Calculated properties

DFT-r2SCAN predicts that a (100) slab of Cu8Ge in I4/mmm has a surface energy of 1.58 J/m².
DFT-r2SCAN gives Cd4ZnTe5 in I-4 a density of 5.67 g/cm³, an energy above competing phases of 3 meV/atom and a cohesive energy of 2.28 eV/atom.
DFT-r2SCAN gives Ca3UO6 in R-3 an electronic permittivity by r2SCAN of 3.56.
r2SCAN, without spin-orbit coupling, over all directions predicts that SrSiO3 in Pm-3m has a mean electron mass of 0.34 electron masses.
DFT-r2SCAN gives LuTaO4 in P2/c a lattice thermal conductivity along a at 300 K by the Boltzmann equation in r2SCAN of 5.50 W/(m K), a lattice thermal conductivity along b at 300 K by the Boltzmann equation in r2SCAN of 2.97 W/(m K), a lattice thermal conductivity along c at 300 K by the Boltzmann equation in r2SCAN of 5.75 W/(m K), a free path beyond which half of the heat is carried at 300 K by the Boltzmann equation in r2SCAN of 11.9 nm, a mean lattice thermal conductivity with one isotope of each element at 300 K by the Boltzmann equation in r2SCAN of 4.77 W/(m K) and a share of the heat-carrying phonons' scattering that is by four-phonon collisions at 300 K by the Boltzmann equation in r2SCAN of 7.8 %.
Meep, on r2SCAN+U with the gap of HSE06 predicts that KVO6S in P21/c has a wire-grid extinction ratio at 193 nm of 15.4 dB and a wire-grid transmittance at 193 nm of 43 %.
r2SCAN+rVV10 gives AlLa3Si2 in Cmcm a net moment of 0.00 μB per atom.
r2SCAN+rVV10 predicts that CuMg2InSe4 in Pmn21 (no spin) has a density of 4.49 g/cm³ and a cohesive energy of 3.62 eV/atom.
DFT-r2SCAN gives Sr9Sn3O2 in P-3m1 a shear modulus of 32 GPa and a Young's modulus of 76 GPa.
r2SCAN+rVV10, for the best-conducting or the mean polarisation predicts that Cd8Dy3 in R-3m (remark: above a zero of ε1 at 0.44 eV that is too damped to count) has an energy of the lowest plasmon for the best-conducting or the mean polarisation of 9.95 eV.
linear response in r2SCAN predicts that Sc4GaS3 in R-3m (spin-orbit: if heavy) has an electron-phonon coupling λ of 0.54.
DD-RSH-CAM gives CaMg2P2 in P-3m1 a computed band gap of 2.34 eV.
Boltzmann equation in the hybrid HSE06, with Ge's mass set to 24.3 predicts that SnMg2GeN4 in Pmn21 (temperature: 300, grain: 20, mass of: Ge, mass: 24.3) has a mean lattice thermal conductivity in grains of 20 nm at 300 K by the Boltzmann equation in HSE06, with one element's mass changed of 6.94 W/(m K).
r2SCAN+rVV10 gives Au2Mg in Pnma a net moment of 0.00 μB per atom.
the Boltzmann equation for a metal (r2SCAN, scaled by Ziman's formula, with PBEsol's spin-orbit correction) predicts that W3Ti in Fm-3m has a phonon-limited resistivity at 77 K by Ziman's formula of 1.07 μΩ cm.
DFT-r2SCAN gives LaSc4Te6 in Cmcm an energy of formation of -1.47 eV per atom.
r2SCAN+rVV10 predicts that Cs5AgTi6Se27 in P31c has a shear modulus of 10 GPa and a Young's modulus of 25 GPa.
r2SCAN, with independent particles predicts that Fe3W3N in Fd-3m has a film's extinction coefficient k at 193 nm of 2.55, a film's refractive index n at 193 nm of 1.72 and a thickness for an optical density of 3 at 193 nm of 42 nm.
DFT-r2SCAN gives BeMgSi2P4 in I-4 a density of 2.36 g/cm³, an energy above competing phases of 54 meV/atom and a cohesive energy of 3.98 eV/atom.
DFT-HSE06 gives ZrBa2S4 in I4/mmm (remark: or more) an electron mass in HSE06, in the heaviest direction of 50 mₑ.
Boltzmann equation in r2SCAN+rVV10 predicts that chalcopyrite MgSiAs2 in I-42d has a share of the lattice thermal conductivity that is tunnelling between modes at 300 K by the Boltzmann equation in r2SCAN of 0.65 %, a ratio of the best direction's lattice thermal conductivity to the worst's at 300 K by the Boltzmann equation in r2SCAN of 1.00, a lattice thermal conductivity in its worst direction at 300 K by the Boltzmann equation in r2SCAN of 19.75 W/(m K), a mean width of the phonons, as a share of their frequency, at 300 K by the Boltzmann equation in r2SCAN of 0.55 % and a mean lattice thermal conductivity in r2SCAN with dispersion forces at 300 K of 19.76 W/(m K).
vdW-DF-cx predicts that BiHf in Cmcm has a density of 13.41 g/cm³, an energy above competing phases of -12 meV/atom and a states at Fermi level of 0.50 per eV per atom.
DFT-r2SCAN gives a (0001) slab of Zr2NTe in R3m a surface energy of 0.62 J/m².
DFT-HSE06 gives BaLiSb in P63/mmc (temperature: 300) a lattice thermal conductivity in its best direction at 300 K by the Boltzmann equation in HSE06 of 3.53 W/(m K), a mean lattice thermal conductivity with one isotope of each element at 300 K by the Boltzmann equation in HSE06 of 3.46 W/(m K), a share of the heat-carrying phonons' scattering that is by four-phonon collisions at 300 K by the Boltzmann equation in HSE06 of 26.1 %, a free path beyond which half of the heat is carried at 300 K by the Boltzmann equation in HSE06 of 23.7 nm, a lattice thermal conductivity along a at 300 K by the Boltzmann equation in HSE06 of 3.53 W/(m K) and a lattice thermal conductivity along b at 300 K by the Boltzmann equation in HSE06 of 3.53 W/(m K).